{"formula": "clean Ru(0001)", "case": "surface Ru atom (bonded to 2 H and 9 Ru; 0.1 Å above the adsorbate-free surface's top heavy atom) beside intact adsorbed H2, surface coverage 0.99 nm⁻²", "xc": "r²SCAN on r²SCAN+rVV10 geometries", "remark": "partly dissociated, with a bond stretched by over 18%; at best metastable, as a reacted form is lower", "ground-state Bader charge of Ru [e]": -0.03, "final-state partial charge on Ru from Bader analysis, including the charge of the core hole [e]": -0.32}